Simulation summary

Within r²SCAN+rVV10 with HSE06 band edges, K_i in monoclinic K3Al2As3 (P2_1/m) is found to have a transition level ε(0/+1) measured from the VBM of 2.05 eV and a transition level ε(0/+1) measured down from the CBM of 0.04 eV.
Within r²SCAN+rVV10 with HSE06 band edges, As_Ga in cubic ordered GaSb0.75As0.25 (P-43m) (remark: further charges may be stable) is found to have a transition level ε(0/+1) measured from the VBM of 0.29 eV and a transition level ε(0/+1) measured down from the CBM of 0.18 eV.
Within r²SCAN with HSE06 band edges, Br_Se in cubic copper vanadium selenide (Cu3VSe4) (P-43m) is found to have a transition level ε(0/+1) measured from the VBM of 0.67 eV, a transition level ε(0/+1) measured down from the CBM of 1.07 eV, a transition level ε(-1/0) measured from the VBM of 1.29 eV and a transition level ε(-1/0) measured down from the CBM of 0.44 eV.
Within DFT-r2SCAN, the (Te_Si + Sb_Si) complex in silicon (Si) is found to have a transition level ε(+2/+3) measured from the VBM of -0.18 eV, a transition level ε(+1/+2) measured from the VBM of 0.09 eV and a transition level ε(0/+1) measured from the VBM of 0.71 eV.
Y vacancy in Y4Zr3O12 (P-1) (site 2i at 0.3 0.13 0.61) was studied in r²SCAN with HSE06 band edges (remark: further charges may be stable), where its transition level ε(-2/0) measured from the VBM equals 1.57 eV, its transition level ε(-2/0) measured down from the CBM equals 4.25 eV, its transition level ε(-3/-2) measured from the VBM equals 1.72 eV and its transition level ε(-3/-2) measured down from the CBM equals 4.11 eV.
Sn vacancy in MgSn2O5 (Cmcm) was studied in DFT-HSE06, where its transition level ε(-3/-2) measured from the VBM equals 2.98 eV and its transition level ε(-3/-2) measured down from the CBM equals 0.62 eV.
Within r²SCAN with HSE06 band edges, V_Sr in monoclinic strontium orthosilicate (site 4e at 0.31 0.16 0.08) (remark: further charges may be stable) is found to have a transition level ε(-2/-1) measured from the VBM of 1.95 eV and a transition level ε(-2/-1) measured down from the CBM of 4.38 eV.
V_B in rhombohedral neodymium gallium borate (NdGa3(BO3)4) (R32) (site 9e at 0.44 0 0.5) was studied in r²SCAN with HSE06 band edges (remark: 4f levels left out), where its transition level ε(-1/0) measured from the VBM equals 1.98 eV, its transition level ε(-1/0) measured down from the CBM equals 4.66 eV, its transition level ε(-3/-1) measured from the VBM equals 2.80 eV and its transition level ε(-3/-1) measured down from the CBM equals 3.84 eV.
Within r²SCAN with HSE06 band edges, V_Bi in Aurivillius-phase Bi2W2O9 (Pbcn) (remark: further charges may be stable) is found to have a transition level ε(+1/+2) measured from the VBM of 0.90 eV, a transition level ε(+1/+2) measured down from the CBM of 2.67 eV, a transition level ε(-3/+1) measured from the VBM of 1.29 eV and a transition level ε(-3/+1) measured down from the CBM of 2.28 eV.
Within DD-RSH-CAM, Li on Ca's site in Ca3(BO3)2 (R-3c) (remark: further charges may be stable) is found to have a transition level ε(-1/0) measured from the VBM of 2.25 eV and a transition level ε(-1/0) measured down from the CBM of 6.54 eV.
C_As in trigonal SrZn2As2 (P-3m1) was studied in DFT-HSE06, where its transition level ε(-1/0) measured from the VBM equals 0.01 eV and its transition level ε(-1/0) measured down from the CBM equals 1.13 eV.
Interstitial P in zinc-blende GeSi (F-43m) was studied in r²SCAN with HSE06 band edges, where its transition level ε(0/+1) measured from the VBM equals 0.53 eV, its transition level ε(0/+1) measured down from the CBM equals 0.57 eV, its transition level ε(-1/0) measured from the VBM equals 0.56 eV and its transition level ε(-1/0) measured down from the CBM equals 0.54 eV.
Within DFT-HSE06, N_B in tetragonal magnesium boron nitride (Mg3BN3) (P4/mmm) (remark: further charges may be stable) is found to have a transition level ε(-2/0) measured from the VBM of 1.06 eV and a transition level ε(-2/0) measured down from the CBM of 0.20 eV.
Ca_In in orthorhombic Ca3In2As4 (Pnnm) was studied in DFT-HSE06, where its transition level ε(-1/0) measured from the VBM equals 0.01 eV and its transition level ε(-1/0) measured down from the CBM equals 0.86 eV.
Within DFT-HSE06, Se_Zn in rhombohedral ordered Cd0.5Zn0.5Se (R3m) (remark: further charges may be stable) is found to have a transition level ε(0/+1) measured from the VBM of 0.32 eV, a transition level ε(0/+1) measured down from the CBM of 1.41 eV, a transition level ε(-2/0) measured from the VBM of 1.56 eV and a transition level ε(-2/0) measured down from the CBM of 0.17 eV.
Within DFT-HSE06, V_F in monoclinic CaIn2F8 (C2/m) (site 4i at 0.19 0 0.81) is found to have a transition level ε(0/+1) measured from the VBM of 5.81 eV, a transition level ε(0/+1) measured down from the CBM of 1.09 eV, a transition level ε(-1/0) measured from the VBM of 5.82 eV and a transition level ε(-1/0) measured down from the CBM of 1.08 eV.